Computed values

1. GeNaP [P3m1], Ge_P^{0} center, 72-atom supercell, elemental reference states: BEEF-vdW (remark: doubtful: it includes the strain energy of another functional's geometry) defect formation energy 1.31 eV
2. AsHfSbZr [P-3m1], Hf_Sb^{0} center, 32-atom supercell, elemental reference states: r2SCAN+SOC (remark: doubtful: it includes the strain energy of another functional's geometry) defect formation energy 5.04 eV
3. Cu3Pt4 [R3], Vac_Pt^{0} center (site 2 of 2), 28-atom simulation cell, Cu-rich chemical potentials: PBEsol defect formation energy 1.28 eV
4. PtS2Se4Sn2 [P3m1], Vac_Se^{0} center (site 3 of 4), 63-atom supercell, elemental reference states: rev-vdW-DF2 (remark: doubtful: it includes the strain energy of another functional's geometry) defect formation energy 2.11 eV
5. Ca6Se8Zr [Fm-3m], Vac_Se^{0} center (5-fold site), 30-atom supercell, elemental reference states: LDA (remark: doubtful: it includes the strain energy of another functional's geometry) defect formation energy 4.48 eV
6. ordered Sn0.4Si0.6 [I-4m2], Vac_Si^{0} center (site 3 of 3), 30-atom simulation cell, Si-rich chemical potentials: PBEsol defect formation energy 1.46 eV
7. ordered Ge0.6Si0.4 [I-4m2], Si_i^{0} center, 30-atom simulation cell, Si-rich chemical potentials: HSE06 (remark: doubtful: it includes the strain energy of another functional's geometry) defect formation energy 4.50 eV
8. Ca6NbO8 [Fm-3m], Vac_O^{0} center (5-fold site), 30-atom supercell, elemental reference states: SevenNet-l3i5 (machine-learned potential) defect formation energy 5.98 eV
9. CCrN4Ti4 [R-3m], Vac_N^{0} center (next to 3 Cr and 3 Ti), 40-atom supercell, elemental reference states: r2SCAN+rVV10 defect formation energy 2.78 eV
10. Sn2Si9C [P3m1], neutral Sn vacancy (next to 4 Si), 36-atom cell, from the pure elements: LDA defect formation energy 1.16 eV
11. CoZnSnO4 [Imma], neutral Sn-on-Co antisite, 28-atom cell, from the pure elements: HSE06 (remark: doubtful: it includes the strain energy of another functional's geometry) defect formation energy 4.17 eV
12. Au9Ca3Sn2 [C2/m], He_i^{0} center, 28-atom supercell, elemental reference states: HSE06 (remark: doubtful: it includes the strain energy of another functional's geometry) defect formation energy 1.24 eV
13. CaFeGaO4 [Cmcm], Li_i^{0} center, 28-atom supercell, elemental reference states: r2SCAN defect formation energy -0.76 eV
14. Cu2S4SnZn [P-42m], Vac_Cu^{0} center, 32-atom supercell, elemental reference states: HSE06 (remark: doubtful: it includes the strain energy of another functional's geometry) defect formation energy 1.62 eV
15. Ag2GePbS4 [Ama2], Ag_Ge^{0} center, 32-atom supercell, elemental reference states: TM (remark: doubtful: it includes the strain energy of another functional's geometry) defect formation energy 3.33 eV
16. NiPtTiZn [I-4m2], Vac_Zn^{0} center, 32-atom supercell, elemental reference states: r2SCAN+SOC defect formation energy 1.39 eV
17. Hf3Ti2Se10 [P-3m1], neutral Hf vacancy (site 1 of 2), 45-atom cell, from the pure elements: MACE-MPA-0+D3(BJ) (machine-learned potential) defect formation energy 7.07 eV
18. C2Hf4N5Zr3 [P1], Hf_Zr^{0} center (site 2 of 3), 42-atom supercell, elemental reference states: r2SCAN defect formation energy -0.04 eV
19. AsGa6P2Sb3 [P1], Vac_Ga^{0} center (site 1 of 6), 24-atom supercell, elemental reference states: OFR2 (remark: doubtful: it includes the strain energy of another functional's geometry) defect formation energy 2.93 eV
20. CuGa6Pd5 [C2/m], Vac_Pd^{0} center (site 2 of 3), 36-atom supercell, elemental reference states: r2SCAN+SOC (remark: doubtful: it includes the strain energy of another functional's geometry) defect formation energy 0.88 eV
21. Al3In3P2Sb4 [P1], P_Al^{0} center (site 1 of 3), 24-atom supercell, elemental reference states: r2SCAN defect formation energy 2.24 eV
22. Y3Sc4InN8 [Cm], neutral Sc-on-Y antisite (site 1 of 3), 32-atom cell, from the pure elements: r2SCAN+D3(BJ) defect formation energy -0.47 eV
23. CuIr2La2 [C2/m], Cu_Ir^{0} center, 30-atom supercell, elemental reference states: r2SCAN defect formation energy 1.08 eV
24. Mg2RhZr [C2/m], Vac_Rh^{0} center, 32-atom supercell, elemental reference states: r2SCAN+rVV10 defect formation energy 2.39 eV
25. Ti3W5 [C2/m], C_i^{0} center, 24-atom simulation cell, Ti-rich chemical potentials: PBEsol defect formation energy -0.75 eV
26. K2SbScTe4 [P2/m], Sb_Sc^{0} center, 32-atom supercell, elemental reference states: PBEsol defect formation energy 2.95 eV
27. V6WMo [P4/mmm], neutral V vacancy (site 3 of 3), 32-atom cell, from the pure elements: PET-OMat-S (machine-learned potential) defect formation energy 2.87 eV
28. ScPt7 [Fm-3m], neutral Sc vacancy, 32-atom cell, Pt-rich: PBEsol defect formation energy -0.01 eV
29. HfCrAl6 [P4/mmm], neutral Cr-on-Hf antisite, 32-atom cell, from the pure elements: PBEsol (remark: doubtful) defect formation energy 1.46 eV
30. CdPb6S8Sn [P2/m], Vac_S^{0} center (next to 1 Cd and 5 Pb), 32-atom supercell, elemental reference states: PBEsol defect formation energy 2.15 eV
31. GeIn2MgO6 [R3], Vac_Mg^{0} center, 40-atom supercell, elemental reference states: MACE-MPA-0 (machine-learned potential) defect formation energy 6.97 eV
32. Ag3Cu2Al3 [P3m1], neutral Cu vacancy (next to 3 Ag and 9 Cu), 32-atom cell, from the pure elements: LDA (remark: doubtful: it includes the strain energy of another functional's geometry) defect formation energy 1.24 eV